DFT results

[DFT-PBE] ordered BaZr0.5Ti0.5O3 (P4mm), -3.6% biaxial strain in the (001) plane: E_strain = 24.19 meV atom⁻¹, average in-plane normal stress (+ tensile, − compressive) = -5.793 GPa
[Stillinger-Weber (force field)] 18R-zinc sulfide, -1% uniaxial strain along [0001]: E_strain = 0.416 meV atom⁻¹, σ (uniaxial, tension positive) = -0.681 GPa
[revPBE+D3(BJ)] PbZnTe2, sheet, +0.5% biaxial strain in its plane: E_strain = 0.361 meV atom⁻¹, average in-plane stress σ_2D (+ tensile, − compressive) = 0.306 N/m
[PET-OMat-S (machine-learned potential)] ordered Cd0.5Zn0.5WO4 (P2), -3% uniaxial strain along [010]: E_strain = 3.712 meV atom⁻¹, σ (uniaxial, tension positive) = -3.291 GPa
[MACE-MPA-0 (machine-learned potential)] VPtNi (Pmmm), +3% biaxial strain in the (001) plane, other dimensions held: E_strain = 37.29 meV atom⁻¹, average in-plane normal stress (+ tensile, − compressive) = 13.74 GPa
[DFT (LDA)] Pb2GeSe3 (P-3m1), +3.6% shear strain between [0001] and [1-100]: E_strain = 5.785 meV atom⁻¹, τ = 2.037 GPa
[GFN1-xTB (tight binding)] ordered In0.5Al0.5P0.5As0.5 (P3m1), +1.5% uniaxial strain along [11-20]: E_strain = 0.127 meV atom⁻¹, σ (uniaxial, tension positive) = 0.202 GPa
[MACE-MPA-0 (machine-learned potential)] Ag5CuSn2 (Pmm2), +3% biaxial strain in the (001) plane: E_strain = 7.302 meV atom⁻¹, average in-plane normal stress (+ tensile, − compressive) = 2.005 GPa
[MACE-MPA-0 (machine-learned potential)] Ti4WC5 (R-3m), +1.6% biaxial strain in the (0001) plane, other dimensions held: E_strain = 11.06 meV atom⁻¹, average in-plane normal stress (+ tensile, − compressive) = 10.39 GPa
[PET-OMAD-S (machine-learned potential)] Zn2BiNbN4 (Pm), -1.5% biaxial strain in the (010) plane: E_strain = 4.249 meV atom⁻¹, average in-plane normal stress (+ tensile, − compressive) = -3.508 GPa
[DFT (LDA)] LaH2F (P6/mmm), -0.8% uniaxial strain along [11-20]: E_strain = 0.369 meV atom⁻¹, σ (uniaxial, tension positive) = -0.886 GPa
[r²SCAN+rVV10] trigonal Ge2Bi2Te5, -1% biaxial strain in the (0001) plane: E_strain = 1.683 meV atom⁻¹, average in-plane normal stress (+ tensile, − compressive) = -0.830 GPa
[DFT-PBEsol] ScInO3 (R3c), -1% biaxial strain in the (10-10) plane: E_strain = 1.933 meV atom⁻¹, average in-plane normal stress (+ tensile, − compressive) = -2.551 GPa
[MACE-MPA-0 (machine-learned potential)] CaCeCuO4 (Aem2), -0.5% biaxial strain in the (001) plane: E_strain = 0.331 meV atom⁻¹, average in-plane normal stress (+ tensile, − compressive) = -0.827 GPa
[DFT-PBEsol] AgInBi (Imm2), +2% uniaxial strain along [010] (remark: doubtful): E_strain = 0.830 meV atom⁻¹
[rev-vdW-DF2] ordered MoSe0.5Te1.5 (P3m1), +0.5% uniaxial strain along [11-20]: E_strain = 0.201 meV atom⁻¹, σ (uniaxial, tension positive) = 0.622 GPa
[DFT-PBEsol] Au2CuIn3Sn6 (P3m1), +1.6% biaxial strain in the (0001) plane (remark: doubtful): E_strain = 2.945 meV atom⁻¹
[GFN1-xTB (tight binding)] ordered Al0.5Ga0.5As0.5P0.5 (Pmm2), +2.4% biaxial strain in the (010) plane, other dimensions held: E_strain = 11.40 meV atom⁻¹, average in-plane normal stress (+ tensile, − compressive) = 3.252 GPa
[RPBE] anatase titanium dioxide (I41/amd), -1% biaxial strain in the (110) plane: E_strain = 1.474 meV atom⁻¹, average in-plane normal stress (+ tensile, − compressive) = -1.999 GPa
[MACE-MPA-0 (machine-learned potential)] TiNbO4 (Pmma), -2.25% uniaxial strain along [010]: E_strain = 1.282 meV atom⁻¹, σ (uniaxial, tension positive) = -0.940 GPa
[GFN1-xTB (tight binding)] ordered PbS0.2Se0.8 (Immm), +3.6% uniaxial strain along [001], other dimensions held: E_strain = 16.27 meV atom⁻¹, σ (uniaxial, tension positive) = 5.576 GPa
[DFT-PBE] NiHI (P63/mmc), -0.75% uniaxial strain along [0001]: E_strain = 0.425 meV atom⁻¹, σ (uniaxial, tension positive) = -0.935 GPa
[rigid-ion Morse (force field)] cubic SrTiO3 (Pm-3m), +0.8% uniaxial strain along [111]: E_strain = 0.722 meV atom⁻¹, σ (uniaxial, tension positive) = 2.392 GPa
[PET-MAD-S 1.6 (machine-learned potential)] Ge5C (P-62m), +2% biaxial strain in the (0001) plane, other dimensions held: E_strain = 9.673 meV atom⁻¹, average in-plane normal stress (+ tensile, − compressive) = 3.963 GPa
[DFT (LDA)] hexagonal boron nitride, +1% biaxial strain in the (0001) plane: E_strain = 5.937 meV atom⁻¹, average in-plane normal stress (+ tensile, − compressive) = 10.82 GPa
[MACE-MPA-0 (machine-learned potential)] TaMoS4, sheet, +3% biaxial strain in its plane: E_strain = 23.23 meV atom⁻¹, average in-plane stress σ_2D (+ tensile, − compressive) = 3.720 N/m
[DFT-PBE] ordered Ge1.5Sn1.5N4 (Pm), +2% uniaxial strain along [001], other dimensions held: E_strain = 2.768 meV atom⁻¹, σ (uniaxial, tension positive) = 3.644 GPa
[GFN1-xTB (tight binding)] ordered Ga0.25Al0.75P0.5As0.5 (Pm), +1.6% uniaxial strain along [001]: E_strain = 1.541 meV atom⁻¹, σ (uniaxial, tension positive) = 1.425 GPa
[PBE+SOC] GaIn3N4 (P3m1), +3.6% shear strain between [11-20] and [0001]: E_strain = 2.860 meV atom⁻¹, τ = 1.668 GPa
[PET-OMat-S (machine-learned potential)] ordered GaSe0.5S0.5, sheet, -1% biaxial strain in its plane: E_strain = 1.775 meV atom⁻¹, average in-plane stress σ_2D (+ tensile, − compressive) = -0.970 N/m
[PET-OMAD-S (machine-learned potential)] Hf4C3N (R-3m), +1% biaxial strain in the (0001) plane, other dimensions held: E_strain = 4.237 meV atom⁻¹, average in-plane normal stress (+ tensile, − compressive) = 5.516 GPa
[SevenNet-l3i5+D3(BJ) (machine-learned potential)] Ge2SiN4 (P21/m), -1.6% biaxial strain in the (010) plane: E_strain = 7.931 meV atom⁻¹, average in-plane normal stress (+ tensile, − compressive) = -6.848 GPa